{"compound": "Li3Cu7", "space_group": "C2/m, monoclinic", "method": "vdW-DF", "remark": "doubtful: it includes the strain energy of another functional's geometry", "formation energy [eV/atom]": -0.04}
{"compound": "MnCu2SO6", "space_group": "R3, rhombohedral", "method": "mBEEF", "remark": "doubtful: it includes the strain energy of another functional's geometry", "formation energy [eV/atom]": -0.94}
{"compound": "VGe2", "space_group": "I4/mmm, tetragonal", "method": "RPA@r2SCAN", "formation energy [eV/atom]": -0.12}
{"compound": "PbGeS2O8", "space_group": "R-3m, rhombohedral", "method": "DFT-HSE06", "formation energy [eV/atom]": -1.37}